DFT results

compound; space group; system; functional; remark; log10 of the chlorine solubility (atoms per host atom) at 100 °C; log10 of the chlorine solubility (atoms per host atom) at 400 °C; log10 of the chlorine solubility (atoms per host atom) at 800 °C
niobium monocarbide; Fm-3m; point defect Cl_i, Cl takes a site of C and pushes that atom out, under 1 bar of Cl2, if no compound forms; DFT (r2SCAN); "not checked against measurements; the defect's cell may have distorted, which slightly raises its energy; the small cell strains the interstitial, raising its energy"; -93.6; -53.4; -34.6
trimolybdenum silicide; Pm-3n; point defect Cl_i, under 1 bar of Cl2, if no compound forms; DFT (r2SCAN); not checked against measurements; -108.3; -62.0; -40.5